DFT results

Task: estimate the r2SCAN, from the Fermi surface result for Y4Ni3Ir (space group Pmm2, No. 25).
Answer: mean plasma frequency 3.61 eV

Q: What does r2SCAN, from the Fermi surface give for Sc3PtCu2 (space group P-3m1, No. 164)?
A: The mean plasma frequency is 4.27 eV.

Task: estimate the r2SCAN, from the Fermi surface result for fcc copper.
Answer: mean plasma frequency 9.25 eV
Measurements on Cu (Fm-3m) find a plasma energy of 8.88 eV (Drude fit to measured dielectric function).

Q: What does r2SCAN, from the Fermi surface give for Ho2Rh3Ga (space group R-3m, No. 166)?
A: The mean plasma frequency is 3.89 eV.

Task: estimate the r2SCAN, from the Fermi surface result for nickel digermanide (NiGe2) (space group Cmce, No. 64).
Answer: mean plasma frequency 5.18 eV

Q: What does r2SCAN, from the Fermi surface give for Ir4Zn3Si (space group I4/mmm, No. 139)?
A: The mean plasma frequency is 6.59 eV.

Task: estimate the r2SCAN, from the Fermi surface result for Rh4GaSi3 (space group R3, No. 146).
Answer: mean plasma frequency 3.03 eV

Q: What does r2SCAN, from the Fermi surface give for SrRhBi (space group Pnma)?
A: The mean plasma frequency is 3.16 eV.